{"formula": "LaNiInH2", "sg": "Amm2, orthorhombic", "case": "(011)-oriented surface, spin-unpolarized", "xc": "DFT (r2SCAN)", "γ_surf [J m⁻²]": 0.96}
{"formula": "Ta3Ga2N", "sg": "P4132", "case": "(111) surface", "xc": "DFT (r2SCAN)", "γ_surf [J m⁻²]": 1.99}
{"formula": "Li3NbS4", "sg": "I-42m, tetragonal", "case": "(001)-oriented surface", "xc": "r²SCAN+rVV10", "γ_surf [J m⁻²]": 0.42}
{"formula": "(NH4)3KSn4F12", "sg": "P1, triclinic", "case": "(110)-oriented surface", "xc": "DFT (r2SCAN)", "γ_surf [J m⁻²]": 0.19}